an As DB (backed by 2 Ga + 1 In) near the Al<sub>2</sub>O<sub>3</sub>/In<sub>0.5</sub>Ga<sub>0.5</sub>As(110) interface (1.0 Å into the In0.5Ga0.5As from interface 1, the upper (110) face of In0.5Ga0.5As against Al2O3, total charge 0, reaction: among the atoms of As• + HF, a step that breaks As-H and forms As-H) was studied in RPBE (remark: one path at one site in one model; not checked against measurements), where its FS energy referenced to the separated reactants, neutral dangling bond and gas-phase HF equals -0.80 eV.